Simulation summary

ZrTi4N5 (zirconium titanium nitride) in #166, neutral N self-interstitial, 40-site supercell
functional: r2SCAN meta-GGA
density of states within about 0.4 eV of the Fermi level: 0.373 states/eV per atom

NbVN2 (niobium vanadium nitride) in #174
functional: PET-OMat-S (machine-learned potential)
volume: 10.7 Å³/atom

BaSrTi2O6 in R3m
functional: GGA-PBE
remark: doubtful: it includes the strain energy of another functional's geometry
energy of mixing from BaTiO3 and SrTiO3 in the R3m structure: 7.409 meV/atom

thortveitite-type Lu2Si2O7 (110) surface, 10.6 Å thick film
functional: HSE06 hybrid DFT
electron affinity: 2.07 eV